Calculated properties

GAM gives a two-dimensional crystal of Ge$_{3}$S$_{2}$I$_{2}$ (space group C2/m) (1L nanosheet) an ionization energy of 5.21 eV.

PBEsol+D3(BJ) gives MgCd$_{2}$SSe$_{2}$ (100) (space group Imm2) (film thickness 12.6 Å) an ionization energy of 5.95 eV.

hybrid DFT (HSE06) gives the (11-20) surface of Cd3Hg2Se5 (space group R3m) (4.3 Å film) an ionization energy of 6.06 eV.

DFT-PBEsol predicts that a (100) slab of tetragonal CaTaNO₂ (space group I4/mcm) (film 8.1 angstroms in thickness) has an ionization energy of 5.03 eV.

TASK predicts that InGa$_{2}$Sb$_{3}$ (110) (space group Cmc2$_{1}$) (film thickness 8.6 Å) has an ionization energy of 4.85 eV.

mTASK predicts that the (100) surface of Sr3SeTe2 (space group Immm) (9.1 Å film) has an ionization energy of 4.29 eV.

HSEsol predicts that the (001) surface of AgNO3 (space group P21212) (10.2 Å film) has an ionization energy of 7.79 eV.

HSE12s predicts that a (0001) film of Mg3Bi2 (about 14 Å thick, with As for the outermost Bi) has an ionization energy of 5.77 eV.

DFT (LDA) gives the (001) face of lanthanum vanadate (LaVO$_{4}$) (space group I4$_{1}$/a) (film thickness 14.8 Å) an ionization energy of 7.04 eV.

MS0 predicts that the (11-20) surface of BaSrPBr (space group R3m) (9.0 Å film) has an ionization energy of 3.24 eV.

TM predicts that SrY$_{2}$F$_{8}$ (001) (space group C2) (film thickness 5.1 Å) has an ionization energy of 8.22 eV.

HISS gives the (11-20) surface of Mg2Pb2SnS5 (space group R3m) (3.9 Å film) an ionization energy of 5.83 eV.